Calculated properties

FeMoSi (F-43m, no. 216)
functional: DFT (r2SCAN)
absorptive part of the interband relative permittivity at 3 eV: 23
absorptive part of the interband relative permittivity at 5 eV: 11

Co2Sc2Pa (Immm, no. 71)
functional: DFT (r2SCAN)
absorptive part of the interband relative permittivity at 3 eV: 19
absorptive part of the interband relative permittivity at 5 eV: 10

Y2RhIrGa2 (Pmc21)
functional: DFT (r2SCAN)
absorptive part of the interband relative permittivity at 0.5 eV: 44
absorptive part of the interband relative permittivity at 0.75 eV: 37
absorptive part of the interband relative permittivity at 1 eV: 28
absorptive part of the interband relative permittivity at 1.25 eV: 23
absorptive part of the interband relative permittivity at 1.5 eV: 20
absorptive part of the interband relative permittivity at 2 eV: 18

ZrSc2C2 (R-3m, no. 166)
functional: DFT (r2SCAN)
absorptive part of the interband relative permittivity at 3 eV: 9.2
absorptive part of the interband relative permittivity at 5 eV: 7.0

SnY6S4 (Cmcm, no. 63)
functional: DFT (r2SCAN)
absorptive part of the interband relative permittivity at 0.5 eV: 68
absorptive part of the interband relative permittivity at 0.75 eV: 41
absorptive part of the interband relative permittivity at 1 eV: 30
absorptive part of the interband relative permittivity at 1.25 eV: 22
absorptive part of the interband relative permittivity at 1.5 eV: 17
absorptive part of the interband relative permittivity at 2 eV: 6.8

Hf3Mg5 (P4/mmm, no. 123)
functional: DFT (r2SCAN)
absorptive part of the interband relative permittivity at 3 eV: 6.8
absorptive part of the interband relative permittivity at 5 eV: 3.4

Rh2Sr2P (C2/c, no. 15)
functional: DFT (r2SCAN)
absorptive part of the interband relative permittivity at 0.5 eV: 22
absorptive part of the interband relative permittivity at 0.75 eV: 28
absorptive part of the interband relative permittivity at 1 eV: 34
absorptive part of the interband relative permittivity at 1.25 eV: 24
absorptive part of the interband relative permittivity at 1.5 eV: 16
absorptive part of the interband relative permittivity at 2 eV: 18

Ga3Rh2NiTi3 (P-62m, no. 189)
functional: DFT (r2SCAN)
absorptive part of the interband relative permittivity at 3 eV: 22
absorptive part of the interband relative permittivity at 5 eV: 10

Al2Ag3Mg (P6_3/mmc, no. 194)
functional: DFT (r2SCAN)
absorptive part of the interband relative permittivity at 0.5 eV: 74
absorptive part of the interband relative permittivity at 0.75 eV: 75
absorptive part of the interband relative permittivity at 1 eV: 47
absorptive part of the interband relative permittivity at 1.25 eV: 24
absorptive part of the interband relative permittivity at 1.5 eV: 21
absorptive part of the interband relative permittivity at 2 eV: 19

ZnTi8C4 (C2/m, no. 12)
functional: DFT (r2SCAN)
absorptive part of the interband relative permittivity at 0.5 eV: 58
absorptive part of the interband relative permittivity at 0.75 eV: 38
absorptive part of the interband relative permittivity at 1 eV: 32
absorptive part of the interband relative permittivity at 1.25 eV: 22
absorptive part of the interband relative permittivity at 1.5 eV: 18
absorptive part of the interband relative permittivity at 2 eV: 14

La3Ni2Rh2As4 (P-3m1)
functional: DFT (r2SCAN)
absorptive part of the interband relative permittivity at 3 eV: 10
absorptive part of the interband relative permittivity at 5 eV: 7.9

Ca2ScPt3Ge4 (P-4m2)
functional: DFT (r2SCAN)
absorptive part of the interband relative permittivity at 0.5 eV: 64
absorptive part of the interband relative permittivity at 0.75 eV: 38
absorptive part of the interband relative permittivity at 1 eV: 26
absorptive part of the interband relative permittivity at 1.25 eV: 19
absorptive part of the interband relative permittivity at 1.5 eV: 12
absorptive part of the interband relative permittivity at 2 eV: 16